Computed values

the aqueous cleavage of the Si-C bond of Si(OH)3-CH2Cl (a cluster model of a low-k film, as made or after a plasma) by HF (extra explicit waters: 3, etchant: 1 M, mechanism: associative) was studied in ωB97M-V/C-PCM//B3LYP-D4 (remark: this method missed its lab check), where its Gibbs free energy barrier at 25 °C (largest rise from the reactants or any preceding minimum) equals 150.4 kJ mol⁻¹ and its log10 k (Eyring, per bond, k in s⁻¹, 25 °C, 1 M etchant) equals -13.6.
Within PBEsol ΔSCF on r2SCAN+rVV10 geometries, a surface Al atom (bonded to 2 Al, and to 2 O and Cl of the adsorbate; 1.2 Å above the adsorbate-free surface's top heavy atom) beside reacted MoO2Cl2 (split into ClMo (on Al), 2 × O (on Al) and Cl (on Al)) on clean Al(111) (surface concentration Γ = 0.91 nm⁻²) (remark: its lab check passed, but had no case like this; other products may be lower) is found to have an E<sub>B</sub>(Al 2p3/2) (E<sub>F</sub> = 0, calibrated to one experimental line) of 73.76 eV and an Al 2p3/2 chemical shift referenced to the substrate's own Al 2p3/2 line of 1.11 eV.
one Ir atom adsorbed on freestanding graphene with an SW defect (as adsorbed) was studied in r2SCAN+rVV10 (remark: this method missed its lab check; the atom heals the defect), where its distance from the sheet's mid-plane equals 1.18 Å.
Va<sub>N</sub> in disilicon dinitride oxide (Cmc2<sub>1</sub>, #36) (spin magnetic moments of 0 and 1 μB in charge states +1 and 0, respectively) was studied in HISS + one-dimensional multiphonon theory with HSE06 coupling (remark: the same atoms are lower as another defect; from an extrapolated curve; other routes probably dominate; depends on where the coupling is taken; such values missed their lab check badly, and real capture can be far faster), where its σ<sub>n</sub> (direct multiphonon, 300 K, q = +1) equals 2.5e-23 cm².
An O atom (bonded to 2 Ga and 1 Zn; 2.84 Å from the defect) at an O vacancy holding one H (charge -1; as H on metal; the missing O was bonded to 3 Ga; nearest metals Ga at 1.4 Å, In at 2.1 Å, Zn at 2.4 Å, Ga at 3.3 Å and Ga at 3.4 Å) in non-crystalline In–Ga–Zn oxide with [In]:[Ga]:[Zn] = 1:3:2 was studied in LAK on r2SCAN geometries (remark: such values missed their lab check; a learned potential made the glass; metals trap two of the electrons, and in HSE06 such forms are almost never as stable as charge +1), where its NQCC C_Q for ¹⁷O equals 4.91 MHz.
the gas-phase reaction Zr(N(CH3)2)4 + cyclo[OSiH2OSiH2] → Zr(OSiH2OSiH2N(CH3)2)(N(CH3)2)3 (second reactant: a molecular model of a siloxane ring of two Si; surface modeled: silica) was studied in transition-state theory with Eckart tunneling on PBE0-D3(BJ)//ωB97X-D3(BJ) (remark: not checked against measurements; in ωB97M-V at 300 °C it's limited by collisions, so only an upper bound; overstated, as the saddle lies below the reactants), where its log10 k at 100 °C (high-pressure limit, k in cm³ molecule⁻¹ s⁻¹) equals -9.6, its log10 k at 200 °C (high-pressure limit, k in cm³ molecule⁻¹ s⁻¹) equals -9.5, its log10 k at 300 °C (high-pressure limit, k in cm³ molecule⁻¹ s⁻¹) equals -9.5 and its log10 k at 400 °C (high-pressure limit, k in cm³ molecule⁻¹ s⁻¹) equals -9.4.
An O atom (bonded to 1 In, 1 Ga and 1 Zn; 2.20 Å from the defect) at interstitial H (charge -1; as a hydroxyl; nearest metals Ga at 2.5 Å, Ga at 2.5 Å, Ga at 2.8 Å, Ga at 2.9 Å and In at 3.0 Å) in amorphous InGaZnO4 was studied in r2SCAN (remark: not checked against measurements; a learned potential made the glass; metals trap two of the electrons, and in HSE06 such forms are almost never as stable as charge +1; includes a lasting rearrangement of the glass; without the cell's charged background, about 0.2 eV higher per unit of positive charge; with the core hole its sign may differ), where its initial-state ΔBE(O 1s) vs. the O mean in the defect-free film equals 0.19 eV and its O 1s binding energy shift in the initial-state approximation, relative to the same atom without the defect equals 0.22 eV.
Within r2SCAN on r2SCAN+rVV10 geometries, one H2O molecule in TiO<sub>2</sub> glass (in the limiting constriction of one cell, whose centre lies 2.04 Å from the nearest atom of the undistorted network, shortest contact 1.59 Å for H···O) (remark: not checked against measurements; a learned potential made the glass; for the intact gas, which may also react with the glass; the gas only turns or shifts at the saddle; a lower path may be missing) is found to have an E<sub>a</sub> for permeation (highest transition state on the easiest route through the glass vs. the free gas) of 1.69 eV and a migration barrier from the lowest-energy site to the highest saddle point on the most favorable path through the glass of 1.98 eV.
wurtzite ZnS, 180° domain wall, (31-40) wall plane (IDB*, kink density 1 per 3.5 cells, wall displacement via kink migration) was studied in r2SCAN (remark: not checked against measurements), where its DW energy equals 173.2 mJ/m², its E<sub>a</sub> for one-step motion of the whole domain wall, per unit area equals 63.5 mJ/m² and its domain-to-domain polarization change, ΔP equals 127.2 μC/cm².
One CO2 molecule in amorphous carbon hydrogenated to 36 at.% H (model composition C<sub>96</sub>H<sub>54</sub>) (at the bottleneck of one cell, 24-membered C ring, centered 2.03 Å from the nearest atom of the unperturbed glass, shortest contact O–H 1.91 Å) was studied in r2SCAN+rVV10 (remark: not checked against measurements; the glass is a bond-switching model; for the intact gas, which may also react with the glass), where its E<sub>a</sub> for permeation (highest transition state on the easiest route through the glass vs. the free gas) equals 0.85 eV, its migration barrier from the lowest-energy site to the highest saddle point on the most favorable path through the glass equals 1.36 eV and its permeation-barrier zero-point correction ΔE<sub>ZPE</sub> equals 0.04 eV.
Within transition-state theory on optB88-vdW//r2SCAN+rVV10, the reaction O-H* + HfCp2Me2 → O-Hf(C5H5)2Me* + CH4 (HfCp2Me2 = bis(cyclopentadienyl)dimethylhafnium) on amorphous Ta2O5 with 4.7 OH per nm² (1.27 nm² cell, gas at 10 Pa) (remark: r2SCAN+rVV10 missed its lab check on sticking probabilities; one patch of a glass that a learned potential made; the saddle covers only part of the step; the slab has a lower form) is found to have a log10(net TOF / s⁻¹) at 150 °C, without competing reactions of 4.1, a log10(net TOF / s⁻¹) at 250 °C, without competing reactions of 4.1, a log10(net TOF / s⁻¹) at 350 °C, without competing reactions of 4.1 and a log10(net TOF / s⁻¹) at 450 °C, without competing reactions of 4.0.
Within harmonic transition-state theory on r2SCAN+rVV10//rev-vdW-DF2, the decomposition of surface-bound RuCl2(CO)3 to surface-bound RuCl(CO)3 and chlorine adatom on Ru(0001) (remark: the same calculation in rev-vdW-DF2 missed its lab check on barriers; it probably has a faster way to split; further bonds break past the saddle) is found to have a base-10 logarithm of the forward reaction rate constant in s⁻¹ at 200 °C of 12.1, a base-10 logarithm of the forward reaction rate constant in s⁻¹ at 300 °C of 12.1, a base-10 logarithm of the forward reaction rate constant in s⁻¹ at 400 °C of 12.1, a base-10 logarithm of the per-site reverse rate constant in s⁻¹ at 300 °C and unit coverages of 4.5 and a log10 of the fraction of gas-phase collisions with the surface that lead to reaction at 300 °C of 0.0.
Within r2SCAN+rVV10, monoclinic HfO<sub>2</sub> (P21/c) with uncompensated O vacancies on 3.12% of O sites (Hf<sub>32</sub>O<sub>62</sub> supercell in its lowest-energy orientation, clamped to the +2% biaxially strained (001) plane of the polar phase) (remark: not checked against measurements) is found to have a shortest pseudocubic lattice parameter of 5.107 Å, a pseudocubic lattice parameter b<sub>pc</sub>, with a<sub>pc</sub> ≤ b<sub>pc</sub> ≤ c<sub>pc</sub> of 5.115 Å and a maximum pseudocubic lattice parameter of 5.335 Å.
MeCHO adsorbed on 4H-SiC(0001), with one OH on each top Si atom (molecular adsorption, coverage 1.02 nm⁻²) was studied in r2SCAN+rVV10 (remark: an idealized termination), where its slab deformation energy equals 0.19 eV, its E<sub>def</sub>(adsorbate) equals 0.01 eV, its E<sub>int</sub> between the deformed adsorbate and surface equals -0.58 eV and its non-local van der Waals contribution to the adsorption energy equals -0.18 eV.
Within transition-state theory on HSE06-D3(BJ)//r2SCAN+rVV10, MoO2Cl2 adsorbed on a full inhibitor layer of butyl(dimethylamino)dimethylsilane (bound by SiMe2(nBu)(NMe2) + H* → SiC6H15* + C2H7N; 2.1 per nm²), less one molecule per cell, on amorphous SiO2 with 4.1 OH per nm² (1.45 nm² cell) (remark: not checked against measurements; one patch of a glass that a learned potential made; the slab has a lower form; with estimated vibrations) is found to have an Arrhenius desorption activation energy of the intact molecule at 400 °C of 0.65 eV, a log10(k<sub>des</sub>/s⁻¹) for molecular desorption at 250 °C of 10.2, a log10(k<sub>des</sub>/s⁻¹) for molecular desorption at 400 °C of 11.6 and a log10(k<sub>des</sub>/s⁻¹) for molecular desorption at 550 °C of 12.5.
Within B2GP-PLYP-D3(BJ)//ωB97X-D3(BJ), gaseous Fe(dmbd) (name: (2,3-dimethylbutadiene)iron) (remark: the triplet is spin-contaminated, so the true gap may differ much) is found to have an electronic energy of the S = 1 state relative to the S = 2 state of 0.27 eV.